Computed values

ScNaInHg (P4/nmm)
functional: PET-OMat-S (machine-learned potential)
remark: without LO-TO splitting
maximum zone-center phonon frequency (no LO-TO splitting): 203 cm-1

InGaAl2Sb4 (P-4m2)
functional: PET-OMat-S (machine-learned potential)
remark: without LO-TO splitting
maximum zone-center phonon frequency (no LO-TO splitting): 316 cm-1

rock-salt lanthanum monosulfide, +1% biaxial strain in the (001) plane
functional: PET-OMat-S (machine-learned potential)
remark: without LO-TO splitting
maximum zone-center phonon frequency (no LO-TO splitting): 254 cm-1

Sr2ZrSnO6 (P4/m)
functional: MACE-MPA-0 (machine-learned potential)
remark: without LO-TO splitting
maximum zone-center phonon frequency (no LO-TO splitting): 702 cm-1